formula & space group & system & theory & remark & result \\
\hline
monoclinic InSe & - & hole trapped by its own lattice distortion & r²SCAN+rVV10 & no self-trapped carrier was found & trapping energy 0.00 eV \\
Li4GeO4 & Cmcm & self-trapped electron & DFT-r2SCAN & - & trapping energy 0.39 eV; level below conduction band 2.56 eV; distortion energy 2.17 eV; hopping barrier 0.39 eV \\
β-Li$_3$PO$_4$ & - & small electron polaron & DFT-r2SCAN & no self-trapped carrier was found & trapping energy 0.00 eV \\
BiBaBS$_4$ & C2/m & hole trapped by its own lattice distortion & DFT-r2SCAN & - & trapping energy 0.67 eV; level above valence band 1.49 eV; distortion energy 0.82 eV; hopping barrier 0.23 eV \\
LiNbO3-type TiZnO$_3$ & R3c & small electron polaron & DFT-r2SCAN & - & trapping energy 0.46 eV; level below conduction band 1.22 eV; distortion energy 0.76 eV; hopping barrier 0.10 eV \\
BaGeTeO6 & P312 & self-trapped hole & DFT-r2SCAN & - & trapping energy 0.95 eV; level above valence band 2.68 eV; distortion energy 1.73 eV \\
r-BS & R-3m & self-trapped hole & r²SCAN+rVV10 & no self-trapped carrier was found & trapping energy 0.00 eV \\
IrP$_3$O$_9$ & P-1 & hole trapped by its own lattice distortion & DFT-r2SCAN & - & trapping energy 0.55 eV; level above valence band 1.21 eV; distortion energy 0.66 eV; hopping barrier 0.21 eV \\